First-principles data

We ran DFT (r2SCAN) on the (100) surface of Zr3Te (I-4) (ending in Zr over Te) and found that its γ_surf is 1.6 J m⁻².
When Ti(CO3)2 (P21/c) is calculated with DFT (r2SCAN), the calculated E_g (direct) is 2.37 eV.
We ran hybrid DFT (HSE06) on v_{F} migration in orthorhombic yttrium(III) fluoride (singly positive) (remark: not checked against measurements) and found that its E_m (shortest jump, 2.51 Å) is 0.08 eV.
When In_{i} migration in bixbyite yttrium sesquioxide (triply positive) is calculated with hybrid DFT (HSE06), the barrier to long-range migration in three dimensions is 1.46 eV.
When v_{As} in As1 Cd2 Na3 O6 (C2/m) is calculated with r2SCAN with HSE06 band edges, the (2−/3−) defect level above the top of the valence band is 2.06 eV and the (2−/3−) defect level below the bottom of the conduction band is 0.90 eV.
We ran DFT (r2SCAN) on B1 Rh6 Sn4 (10-10) (P63/mmc) (Rh2Sn3 termination above 4 Rh) and found that its γ_surf is 1.4 J m⁻².
We ran hybrid DFT (HSE06) on v_{O} in Au1 Cl1 O3 Se1 (P-1) (site 2i at 0.34 0.65 0.05) (remark: further charges may be stable) and found that its (2+/0) defect level above the top of the valence band is 0.56 eV and its (2+/0) defect level below the bottom of the conduction band is 2.19 eV.
When Al1 F6 In1 Mg1 (2-1-14) (P312) (Al1 F6 In1 Mg1 termination above Al1 F6 In1 Mg1, from the bulk band edges) is calculated with DFT (r2SCAN), the IP is 6.8 eV.